First-principles data

[RPBE] Co diffusion along the Σ27 (115)[1-10] symmetric tilt grain boundary in fcc Cu (remark: the same calculation in r2SCAN missed its lab check; may depend on the cell's width): activation energy difference relative to bulk diffusion, along the easiest direction = -0.63 eV, minimum Qgb plus segregation energy, relative to lattice diffusion = -0.60 eV
[r2SCAN] Ge grain-boundary diffusion in the (10-12)[1-210] symmetric tilt GB of HCP Ru (remark: this method missed its lab check; may depend on the cell's width): activation energy difference relative to bulk diffusion, along the easiest direction = -1.05 eV, minimum Qgb plus segregation energy, relative to lattice diffusion = -1.87 eV